DFT results

According to r2SCAN+rVV10, the (120) surface of AgCuGa2Te2Se2 (C2) has an E_surf of 0.5 J/m2.
According to DFT (PBEsol), LiRu7Rh4 (P3m1) has a net magnetic moment μ of 0.0 Bohr magnetons per atom.
At the DFT (r2SCAN) level, KAuAl2Te3Se (I41/acd) (temperature: 300) shows a maximum directional lattice thermal conductivity at 300 K from the Boltzmann transport equation with r2SCAN of 0.33 W/m-K, an isotropic average of the lattice thermal conductivity tensor at 300 K without isotopic disorder (phonon Boltzmann equation, r2SCAN meta-GGA) of 0.32 W/m-K, a four-phonon contribution to the total scattering rate of heat-carrying phonons at 300 K (BTE, r2SCAN) of 17.7 %, a phonon MFP at 50% of cumulative κ_L at 300 K from the Boltzmann transport equation with r2SCAN of 15.1 nm, a BTE-calculated LTC along the a axis at 300 K using r2SCAN of 0.31 W/m-K and a κ_L along b at 300 K (r2SCAN, phonon BTE) of 0.31 W/m-K.
At the r2SCAN+U level, AlWO4 (C2/m) shows a calculated band gap of 2.1 eV.